Task: estimate the DFT (r2SCAN) result for Rh$_5$MnMg$_6$ [Cmmm, #65].
Answer: mean Bader charge (Mg) 1.57 e, mean Bader charge (Mn) -0.11 e and mean Bader charge (Rh) -1.86 e

Q: What does r²SCAN+rVV10 give for AmAgBaSe$_3$ [Cmcm, #63]?
A: The mean Bader charge (Ag) is 0.14 e, the mean Bader charge (Ba) is 1.46 e, the mean Bader charge (Am) is 1.61 e and the mean Bader charge (Se) is -1.07 e.

Q: What does DFT (r2SCAN) give for La3AuGa3Ge2 [P-62m]?
A: The mean Bader charge (La) is 1.40 e, the mean Bader charge (Au) is -1.24 e, the mean Bader charge (Ga) is -0.15 e and the mean Bader charge (Ge) is -1.26 e.

Q: What does DFT (r2SCAN) give for In$_2$Pd$_6$Ca$_3$ [Im-3m, #229]?
A: The mean Bader charge (Ca) is 1.33 e, the mean Bader charge (Pd) is -0.71 e and the mean Bader charge (In) is 0.12 e.

Task: estimate the DFT (r2SCAN) result for HfTiCu [P4/mmm].
Answer: mean Bader charge (Hf) 0.29 e, mean Bader charge (Ti) 0.91 e and mean Bader charge (Cu) -1.20 e

Task: estimate the DFT (r2SCAN) result for ordered Hf$_{0.5}$Zr$_{4.5}$Zn [P4/mmm, #123].
Answer: mean Bader charge (Hf) -0.33 e, mean Bader charge (Zr) 0.34 e and mean Bader charge (Zn) -1.35 e

Task: estimate the r²SCAN+U result for VNiAsO$_6$ [P-31c, #163].
Answer: mean Bader charge (Ni) 1.45 e, mean Bader charge (V) 2.39 e, mean Bader charge (As) 2.90 e and mean Bader charge (O) -1.12 e

Q: What does r²SCAN+U give for VNi$_2$BO$_6$ [Pnma, #62]?
A: The mean Bader charge (Ni) is 1.38 e, the mean Bader charge (V) is 2.35 e, the mean Bader charge (B) is 2.42 e and the mean Bader charge (O) is -1.26 e.

Q: What does DFT (r2SCAN) give for WMoB2 [I41md]?
A: The mean Bader charge (W) is 0.82 e, the mean Bader charge (Mo) is 0.76 e and the mean Bader charge (B) is -0.79 e.

Q: What does DFT (r2SCAN) give for Au$_9$Pd$_2$Sr$_3$ [Immm, #71]?
A: The mean Bader charge (Sr) is 1.47 e, the mean Bader charge (Pd) is -0.15 e and the mean Bader charge (Au) is -0.46 e.

Task: estimate the r²SCAN+U+rVV10 result for CoF$_2$·2H$_2$O [P-1, #2].
Answer: mean Bader charge (Co) 1.53 e, mean Bader charge (O) -1.27 e, mean Bader charge (H) 0.65 e and mean Bader charge (F) -0.80 e

Task: estimate the r²SCAN+rVV10 result for YbBr3 [R-3].
Answer: mean Bader charge (Yb) 1.93 e and mean Bader charge (Br) -0.64 e

Q: What does DFT (r2SCAN) give for NiSc$_3$C$_4$ [Immm, #71]?
A: The mean Bader charge (Sc) is 1.67 e, the mean Bader charge (Ni) is 0.07 e and the mean Bader charge (C) is -1.27 e.

Q: What does DFT (r2SCAN) give for CuMgSi [C2/m, #12]?
A: The mean Bader charge (Mg) is 1.62 e, the mean Bader charge (Cu) is -0.79 e and the mean Bader charge (Si) is -0.84 e.

Q: What does DFT (r2SCAN) give for PtPd$_2$Rh [P4/mmm, #123]?
A: The mean Bader charge (Rh) is 0.10 e, the mean Bader charge (Pd) is 0.04 e and the mean Bader charge (Pt) is -0.17 e.

Task: estimate the r²SCAN+rVV10 result for C$_6$H$_{14}$ClNO$_3$Zn [P-1, #2].
Answer: mean Bader charge (N) -1.12 e, mean Bader charge (H) 0.13 e, mean Bader charge (Zn) 1.29 e, mean Bader charge (C) 0.40 e, mean Bader charge (O) -1.21 e and mean Bader charge (Cl) -0.70 e